Calculated properties

Crystal	Symmetry	Theory	Remark	Result
NiScY2	No. 62	DFT-r2SCAN	-	E_form -0.20 eV/atom
PdMnTeO6	No. 149	r2SCAN+U	-	ρ 6.27 g/cm3; decomposition energy ΔE_d (compound minus competing phases) 19 meV per atom
AlInO3	No. 12	a search for surface states (r2SCAN)	-	computed part of the energy gap E_g taken up by surface states 0.08 eV; computed energy by which filled surface states extend into the bandgap 0.00 eV; computed in-gap extent of unoccupied surface states below the bulk CBM 0.08 eV
CsPr5Ru9Ir3Si10Bi2	Pmm2	DFT-r2SCAN	4f moments left out	net spin moment 0.00 μ_B/atom
RbNa2Th6Mg8P8N6H	I4/mmm	r2SCAN+rVV10	-	⟨γ⟩_Wulff 0.62 J/m²; relative area of the most exposed facet family in the Wulff construction 67 %; particle flatness (Wulff model) 4.2; elongation of the Wulff shape 1; ECS sphericity 0.65; formation energy at a particle size of 5 nm -1.145 eV/atom
GaFe3B2	No. 191	DFT-r2SCAN	-	E_form 0.12 eV/atom
In9Cd5Ni21Sb7	No. 174	DFT-r2SCAN	-	shear modulus μ 44 GPa; tensile modulus 117 GPa
CoNi2NaO6	No. 141	r2SCAN+U+rVV10	-	compression modulus 157 GPa